DFT results

When tetragonal Nb6InSi [P-4, tetragonal] is calculated with DFT-r2SCAN, the total magnetic moment per atom is 0.0 Bohr magnetons per atom. We ran DFT-r2SCAN on Sc3Pd2Au4 [I4/mmm] and found that its density is 11.76 g/cc, its decomposition energy (negative if stable) is 10 meV atom⁻¹, its cohesive energy per atom is 4.63 eV per atom and its electronic density of states at the Fermi level N(EF) is 0.49 per eV per atom.